DFT results

At the MACE-MPA-0 (machine-learned potential) level, rock-salt CsCl(001) (Fm-3m) (6.9 Å film) shows a surface energy per unit area of 0.13 J m⁻².

According to PBE, Na2LiGa3S3Se3(10-10) (P31m) (16.7 Å film) (remark: doubtful: the cells may differ in a second way, such as a distortion that only some of them made, so their differences needn't come from the stated change) has a surface energy per unit area of -0.23 J m⁻².

At the PET-OMat-S (machine-learned potential) level, CePdBi(110) (F-43m) (4.9 Å film) shows a surface energy per unit area of 0.59 J m⁻².

According to PW91, ordered Mg0.5Zn0.5Te(11-20) (R3m) (11.0 Å film) (remark: doubtful: it includes the strain energy of another functional's geometry) has a surface energy per unit area of 0.26 J m⁻².